Calculated properties

MoSi2-type AlAu2, (001) slab, 4.4 Å film | DFT (LDA) (remark: doubtful: it includes the strain energy of another functional's geometry) | surface energy 1.6 J/m²
TlSbPBr [R3m, No. 160], (11-20) slab, 4.0 Å film | CHGNet 0.3.0 (machine-learned potential) | surface energy 0.1 J/m²
ordered Mg0.5Zn0.5O [P4/mmm, No. 123], (110) slab, 4.2 Å film | MACE-MPA-0+D3(BJ) (machine-learned potential) | surface energy 1.1 J/m²
B2 RhMg, (110) slab, 13.1 Å film | PW91 (remark: doubtful: it includes the strain energy of another functional's geometry) | surface energy 1.5 J/m²
chromium(II) telluride [Fm-3m, No. 225], (001) slab, 17.2 Å film | BLYP (remark: doubtful: it includes the strain energy of another functional's geometry) | surface energy 0.1 J/m²
Sn4Ir [Ccce, No. 68], (110) slab, 11.3 Å film | PET-OMat-S (machine-learned potential) | surface energy 0.7 J/m²
YSc4N5 [C2/m], (100) surface, 9.4 Å film | DFT (PBE) | surface energy 2.8 J/m²
TiSe [Pnma], (100) surface, 9.6 Å film | PET-OMAD-S (machine-learned potential) (remark: doubtful: the cells may differ in a second way, such as a distortion that only some of them made, so their differences needn't come from the stated change) | surface energy 1.5 J/m²
Si3CGe2 [I-4m2, No. 119], (100) slab, 9.1 Å film | DFT (PBEsol) | surface energy 1.0 J/m²
orthorhombic CoTe2 [Pnnm], (001) surface, 9.8 Å film | DFT (PBE) | surface energy 0.5 J/m²
Ti2CN [P4/mmm, No. 123], (110) slab, 4.3 Å film | PW91 (remark: doubtful: it includes the strain energy of another functional's geometry) | surface energy 1.6 J/m²
Sn2CGe [P63mc, No. 186], (10-10) slab, 13.5 Å film | DFT (PBE) (remark: doubtful: it includes the strain energy of another functional's geometry) | surface energy 0.4 J/m²
ordered Si2.5Ge1.5C [I-4m2, No. 119], (100) slab, 5.4 Å film | DFT (PBE) | surface energy 1.0 J/m²
AlBAs2 [R3m, No. 160], (11-20) slab, 5.5 Å film | PET-OMAD-S (machine-learned potential) | surface energy 0.6 J/m²
beta-trisilicon tetranitride [P63/m, No. 176], (0001) slab, 5.8 Å film | AM05 (remark: doubtful: it includes the strain energy of another functional's geometry) | surface energy 2.8 J/m²; vs lab value: Si3N4 (phase not stated): mean surface energy = 1.8 J/m² (clean powder)
ordered GaAs0.5P0.5 [Cm, No. 8], (010) slab, 11.7 Å film | rSCAN (remark: doubtful: it includes the strain energy of another functional's geometry) | surface energy 0.7 J/m²
Pb3NiP4 [I-42m, No. 121], (100) slab, 11.9 Å film | DFT (PBE) | surface energy 0.2 J/m²
NbTaN [P3m1, No. 156], (11-20) slab, 4.7 Å film | MACE-MPA-0 (machine-learned potential) | surface energy 2.4 J/m²
Al4Ni3 [C2/m, No. 12], (001) slab, 13.6 Å film | EAM (force field) | surface energy 1.6 J/m²
BiRh2Zr2Sb [R3m, No. 160], (11-20) slab, 9.0 Å film | PET-MAD-S 1.6 (machine-learned potential) | surface energy 1.6 J/m²
AgSrAs [P63/mmc, No. 194], (11-20) slab, 4.4 Å film | revPBE+D3(BJ) (remark: doubtful: it includes the strain energy of another functional's geometry) | surface energy 1.2 J/m²
lead sulphite [P21/m, No. 11], (010) slab, 10.6 Å film | MACE-MPA-0 (machine-learned potential) | surface energy 0.2 J/m²
AlNbTiC [P-6m2, No. 187], (11-20) slab, 4.6 Å film | DFT (PBEsol) | surface energy 2.8 J/m²
Nb3Mo4 [C2/m], (100) surface, 10.1 Å film | DFT (r2SCAN) (remark: doubtful: it includes the strain energy of another functional's geometry) | surface energy 3.3 J/m²
frohbergite (iron ditelluride), (010) slab, 15.6 Å film | SevenNet-0 (machine-learned potential) | surface energy 0.6 J/m²
zinc silicon diphosphide [P3m1, No. 156], (11-20) slab, 9.5 Å film | PET-OMat-S (machine-learned potential) | surface energy 0.5 J/m²
ordered ZnS0.5Te0.5 [R3m, No. 160], (11-20) slab, 8.2 Å film | PET-MAD-S 1.6+D3(BJ) (machine-learned potential) | surface energy 0.4 J/m²
Bi2Sb2S3Te3 [Cm], (010) surface, 8.3 Å film | DFT (PBE) (remark: doubtful: it includes the strain energy of another functional's geometry) | surface energy 0.3 J/m²
CoRh [P-6m2, No. 187], (11-20) slab, 5.2 Å film | DFT (PBE) (remark: doubtful: it includes the strain energy of another functional's geometry) | surface energy 2.6 J/m²
K [Im-3m], (110) surface, 3.7 Å film | DFT (r2SCAN) (remark: doubtful: it includes the strain energy of another functional's geometry) | surface energy 0.1 J/m²; vs lab value: K (bcc, Im-3m): mean surface energy = 0.149 J/m²
wurtzite cadmium(II) telluride [P63mc, No. 186], (10-10) slab, 12.1 Å film | PET-OMAD-S (machine-learned potential) | surface energy 0.2 J/m²
Ti2CO [R-3m], (11-20) surface, 6.0 Å film | DFT (LDA) | surface energy 3.2 J/m²